When a (110) slab of SnCo2Lu (Fm-3m) is calculated with r2SCAN (remark: on (110), next to Co and Lu), the DFT-r2SCAN energy of side-by-side NH3 dissociation products is -1.56 eV.
When HgBa2O3 (R-3m) is calculated with r2SCAN, the cell volume per atom is 23 Å³/atom.
When ZnHfSi (I4/mmm) is calculated with r2SCAN, the D_calc is 9.38 g cm⁻³, the energy of cohesion is 4.67 eV/atom and the density of states at the Fermi level is 0.371 per eV per atom.
When CoReYSi2 (P4/nmm) is calculated with r2SCAN, the D_calc is 8.22 g cm⁻³, the energy above the convex hull of competing phases is 45 meV per atom, the energy of cohesion is 5.78 eV/atom and the density of states at the Fermi level is 0.45 per eV per atom.
We ran r2SCAN on Hf2YbN2 (R-3m) and found that its D_calc is 12.34 g cm⁻³, its energy of cohesion is 6.42 eV/atom and its density of states at the Fermi level is 0.378 per eV per atom.
When OsSiTe (P21/c) is calculated with r2SCANh, the ΔHf is -0.2 eV/atom.
When a neutral V(N) center in Hf2Sc2MnN5 (C2/m) is calculated with r2SCAN, the total magnetic moment difference (cell with one vacancy minus perfect cell) is 1.55 μB.
When TaAu2AgTe4 (P-42m) is calculated with r2SCAN+rVV10, the cell volume per atom is 31 Å³/atom.
When RuSr4O6 (R-3c) is calculated with HSE06, the calculated bandgap is 1.9 eV.
When KY2AgTe4 (Cmcm) is calculated with HSE06, the calculated direct gap Eg^dir is 1.69 eV.
When Be2Ta3Si (Fd-3m) is calculated with r2SCAN, the total magnetic moment per atom is 0.0 μB/atom.
We ran r2SCAN+rVV10 on CO2 (Cmce) and found that its self-trapping energy of the hole polaron is 0.02 eV and its hole polaron level depth (ε_pol − E_VBM) is 0.73 eV.
When Al2Sc8CsN3Te2 (P4/mmm) is calculated with r2SCAN, the D_calc is 4.09 g cm⁻³, the energy above the convex hull of competing phases is 35 meV per atom, the energy of cohesion is 5.04 eV/atom and the density of states at the Fermi level is 0.33 per eV per atom.
We ran r2SCAN on a (001) slab of Ga2Ag3Te5 (C2) (slab: large) and found that its adsorption energy of COOH calculated with the r²SCAN functional is 0.04 eV, its adsorption energy of HCOO calculated with the r²SCAN functional is 0.01 eV and its adsorption energy of COOH relative to that of HCOO at the r²SCAN level is 0.03 eV.
We ran r2SCAN on a (0001) slab of Ru2B (P-6m2) (slab: large) and found that its N adsorption energy (r2SCAN) is -1.96 eV, its O adsorption energy (r2SCAN) is -1.09 eV and its E_ads(N) − E_ads(O) (r2SCAN) is -0.87 eV.
When Nb3BiNa4O12 (R-3) is calculated with r2SCAN, the D_calc is 4.85 g cm⁻³, the energy above the convex hull of competing phases is 24 meV per atom and the energy of cohesion is 5.35 eV/atom.